With PET-MAD-S 1.6 (machine-learned potential), we obtain for C2 Ge2 Si3 Sn1 (Pmm2) (remark: doubtful: it relaxed to a cell whose proportions differ from the given one's by over 8%) a Voigt–Reuss–Hill shear modulus of 59.28 GPa and a VRH-averaged elastic modulus E of 151.0 GPa.

Calculations on Ba2 Bi1 P1 Sr1 (P4/mmm) with DFT-LDA yield a Voigt–Reuss–Hill shear modulus of 18.52 GPa, a VRH-averaged elastic modulus E of 47.78 GPa, a stiffness matrix element C11 of 70.92 GPa, a stiffness matrix element C12 of 25.19 GPa, a stiffness matrix element C13 of 15.65 GPa and a stiffness matrix element C33 of 87.40 GPa.

With MACE-MPA-0 (machine-learned potential), we obtain for N6 W1 Zr5 (C2/m) a Voigt–Reuss–Hill shear modulus of 108.8 GPa, a VRH-averaged elastic modulus E of 286.7 GPa, a VRH Poisson's ratio of 0.318, a polycrystalline longitudinal elastic wave velocity vl of 6.947 km/s, a polycrystalline shear wave velocity of 3.590 km/s and an elastic-constant Debye temperature TD of 524.6 K.

Calculations on Heusler MnCo2Ge with PET-OMat-S (machine-learned potential) yield a Voigt–Reuss–Hill shear modulus of 89.85 GPa, a VRH-averaged elastic modulus E of 234.5 GPa, a stiffness matrix element C11 of 270.6 GPa, a stiffness matrix element C12 of 165.5 GPa, a stiffness matrix element C44 of 128.7 GPa and a VRH Poisson's ratio of 0.305.

Calculations on hexagonal K3Bi (P63/mmc) with GGA-PBEsol yield a Voigt–Reuss–Hill shear modulus of 5.94 GPa, a VRH-averaged elastic modulus E of 15.24 GPa, a stiffness matrix element C11 of 21.66 GPa, a stiffness matrix element C12 of 10.88 GPa, a stiffness matrix element C13 of 3.44 GPa and a stiffness matrix element C33 of 26.42 GPa.

With PET-OMAD-S (machine-learned potential), we obtain for Mo1 O6 Te1 (P4/mmm) a Voigt–Reuss–Hill shear modulus of 109.1 GPa, a VRH-averaged elastic modulus E of 266.9 GPa, a stiffness matrix element C11 of 500.9 GPa, a stiffness matrix element C12 of 1.07 GPa, a stiffness matrix element C13 of -6.74 GPa and a stiffness matrix element C33 of 470.3 GPa.

With GFN1-xTB (tight binding), we obtain for zincblende SiGe (F-43m) a Voigt–Reuss–Hill shear modulus of 39.35 GPa, a VRH-averaged elastic modulus E of 100.8 GPa, a stiffness matrix element C11 of 114.7 GPa, a stiffness matrix element C12 of 57.27 GPa and a stiffness matrix element C44 of 48.59 GPa.

With GGA-PBE, we obtain for Al1 As1 Ga1 Sb1 (R3m) a Voigt–Reuss–Hill shear modulus of 31.34 GPa, a VRH-averaged elastic modulus E of 78.34 GPa, a stiffness matrix element C11 of 95.97 GPa, a stiffness matrix element C12 of 31.16 GPa, a stiffness matrix element C13 of 26.33 GPa and a stiffness matrix element C33 of 110.2 GPa.